Within HSE06, Ga on In's site next to N on O's site in bixbyite In2O3 (Ia-3) (charge 0, spin 1/2, on the In site with 6 O at a mean 2.19 Å, about C1 symmetry, nucleus: In with 5 O at 2.17 to 2.21 Å and 1 N at 2.25 Å, 2.25 Å from the atom with the most spin) is found to have an indium-115 quadrupole coupling constant eQV_zz/h of 165 MHz, an EFG asymmetry (Vxx − Vyy)/Vzz of 0.36, an atomic spin population (Voronoi partitioning) of -0.002 electrons, a s contribution to the site's PAW-sphere spin magnetisation of -0.006 electrons, a PAW-sphere p spin population of the atom of -0.003 electrons and an atomic d spin population ρd (PAW sphere) of 0.002 electrons.
A tungsten substitutional on indium paired with a zinc vacancy defect in indium gallium zinc oxide (P2/m) (Ga and Zn ordered in rows, charge 0, spin 1/2, on the In site with 6 O at a mean 2.19 Å, about C1 symmetry, nucleus: In with 6 O at 2.15 to 2.22 Å, 3.32 Å from the atom with the most spin) was studied in r²SCAN on HSE06 geometries (remark: sensitive to the k-mesh), where its indium-115 quadrupole coupling constant eQV_zz/h equals 157 MHz and its atomic spin population (Voronoi partitioning) equals 0.009 electrons.